DFT results

Crystal  Symmetry  Theory  Result
C13H28N2O13  P1  r²SCAN+rVV10  ΔE_hull 182 meV atom⁻¹; cohesive energy of the solid 4.38 eV atom⁻¹; mass per unit volume 1.61 g/cm³
TiVS3  R-3  hybrid DFT (HSE06)  computed E_gap 1.02 eV
ScHf2Ga9  P4/mmm  DFT (r2SCAN)  V_zz(Sc) 0.62 ×10²¹ V/m²; EFG asymmetry parameter η at the Sc site 0.00; Sc quadrupolar coupling constant C_Q (absolute value) 3.29 MHz; Sc NQR frequency ν_NQR (highest line) 0.704 MHz; V_zz(Hf) -1.59 ×10²¹ V/m²; EFG asymmetry parameter η at the Hf site 0.00
C9H13CuN4S4  P-1  r²SCAN+rVV10  avg. Bader charge (Cu) 0.83 e; avg. Bader charge (C) 0.16 e; avg. Bader charge (N) -0.81 e; avg. Bader charge (H) 0.06 e; avg. Bader charge (S) 0.03 e